Computed values

Compound & Symmetry & System & Theory & Remark & Result \\
\hline
Hf1 N3 Nb1 Zr1 & P3m1 & biaxially strained by +1% in the (0001) plane & PET-OMat-S (machine-learned potential) & - & energy relative to the unstrained cell 2.526 meV/atom; mean in-plane stress, positive in tension 3.531 GPa \\
Al1 Ga1 In1 N3 & Cm & +2.4% strain applied along the [100] axis & PET-MAD-S 1.6 (machine-learned potential) & - & energy relative to the unstrained cell 5.388 meV/atom; uniaxial stress, positive in tension 5.909 GPa \\
Pd1 Pt1 Si1 & F-43m & under biaxial strain of +3% in the (001) plane, other dimensions fixed & PET-MAD-S 1.6 (machine-learned potential) & - & energy relative to the unstrained cell 29.87 meV/atom; mean in-plane stress, positive in tension 9.722 GPa \\
Cd4 S1 Se1 Te2 & Pm & biaxially strained by -1.2% in the (001) plane & DFT (PBEsol) & - & energy relative to the unstrained cell 2.043 meV/atom; mean in-plane stress, positive in tension -0.788 GPa \\
La3YO6 & Cm & +2% biaxial strain in the (001) plane & PET-OMat-S (machine-learned potential) & - & energy relative to the unstrained cell 8.590 meV/atom; mean in-plane stress, positive in tension 4.187 GPa \\
B8N7P & Cm & +1.6% uniaxial strain along [100] & GFN1-xTB (tight binding) & - & energy relative to the unstrained cell 3.899 meV/atom; uniaxial stress, positive in tension 11.65 GPa \\
wurtzite zinc sulfide & P6_3mc & biaxially strained by -0.5% in the (0001) plane & PET-OMat-S (machine-learned potential) & - & energy relative to the unstrained cell 0.484 meV/atom; mean in-plane stress, positive in tension -0.767 GPa \\
tin dioxide (SnO2) & C2 & under biaxial strain of +2% in the (001) plane, other dimensions fixed & DFT (PBEsol) & - & energy relative to the unstrained cell 2.135 meV/atom; mean in-plane stress, positive in tension 0.863 GPa \\
InGaSSe & P3m1 & +4.5% biaxial strain in the (0001) plane, other dimensions held & PET-OMat-S+D3(BJ) (machine-learned potential) & - & energy relative to the unstrained cell 30.31 meV/atom; mean in-plane stress, positive in tension 3.900 GPa \\
C2 Ge2 Si3 Sn1 & Pmm2 & biaxially strained by +2.4% in the (100) plane & PET-MAD-S 1.6 (machine-learned potential) & doubtful: it relaxed to a cell whose proportions differ from the given one's by over 8% & energy relative to the unstrained cell 11.08 meV/atom; mean in-plane stress, positive in tension 4.591 GPa \\
rock-salt lithium chloride & - & biaxially strained by -2% in the (001) plane & r2SCAN meta-GGA & - & energy relative to the unstrained cell 3.259 meV/atom; mean in-plane stress, positive in tension -1.657 GPa \\
ThCr2Si2-type PrCo2Si2 & - & biaxially strained by +0.8% in the (001) plane & DFT (PBE) & doubtful: the reference from which the result counts may be unsound & energy relative to the unstrained cell -3.653 meV/atom \\
Mo1 O8 Re1 W2 & - & atomically thin sheet, under an in-plane biaxial strain of -0.75% & MACE-MPA-0 (machine-learned potential) & - & energy relative to the unstrained cell 1.683 meV/atom; mean in-plane stress, positive in tension -1.338 N/m \\
Al1 Ga2 Sb3 & P3m1 & biaxially strained by -1.6% in the (0001) plane & PET-OMAD-S (machine-learned potential) & - & energy relative to the unstrained cell 5.077 meV/atom; mean in-plane stress, positive in tension -1.819 GPa \\
tantalum pentoxide (Ta2O5) & Pmmn & biaxially strained by -0.75% in the (100) plane & PET-OMAD-S (machine-learned potential) & doubtful & energy relative to the unstrained cell 2.328 meV/atom; mean in-plane stress, positive in tension -3.651 GPa \\
Be1 C1 Ge1 Te1 & I2_12_12_1 & -2.4% [100] uniaxial strain, lateral dimensions fixed & PET-OMAD-S (machine-learned potential) & - & energy relative to the unstrained cell 4.307 meV/atom; uniaxial stress, positive in tension -3.304 GPa \\
Mo1 S2 Se2 W1 & P-6m2 & biaxially strained by +0.5% in the (0001) plane & PET-OMAD-S+D3(BJ) (machine-learned potential) & - & energy relative to the unstrained cell 0.741 meV/atom; mean in-plane stress, positive in tension 1.346 GPa \\
Ga3P2As & P3m1 & +1.8% shear strain between [1-100] and [0001] & GFN1-xTB (tight binding) & - & energy relative to the unstrained cell 0.719 meV/atom; shear stress 0.565 GPa \\
kesterite CZTSe & - & biaxially strained by +1.5% in the (001) plane & PW91 & - & energy relative to the unstrained cell 1.985 meV/atom; mean in-plane stress, positive in tension 0.868 GPa \\
Ba2SnTiO6 & Fm-3m & +2% biaxial strain in the (001) plane, other dimensions held & rigid-ion Morse (force field) & - & energy relative to the unstrained cell 11.13 meV/atom; mean in-plane stress, positive in tension 6.291 GPa \\
Ge1 O2 Si1 Sr6 & Pmma & biaxially strained by +2.4% in the (001) plane & DFT (PBE) & - & energy relative to the unstrained cell 8.174 meV/atom; mean in-plane stress, positive in tension 2.024 GPa \\
Mo1 O6 W1 & Fm-3m & biaxially strained by +2.4% in the (001) plane & DFT (PBEsol) & - & energy relative to the unstrained cell 24.74 meV/atom; mean in-plane stress, positive in tension 12.64 GPa \\
Hg1 S2 Zn1 & P3m1 & -3% strain applied along the [11-20] axis & DFT (PBEsol) & - & energy relative to the unstrained cell 3.985 meV/atom; uniaxial stress, positive in tension -1.829 GPa \\
Ge3 S1 Se4 Sn2 & Cm & biaxially strained by +0.5% in the (001) plane & DFT (PBEsol) & - & energy relative to the unstrained cell 0.357 meV/atom; mean in-plane stress, positive in tension 0.556 GPa \\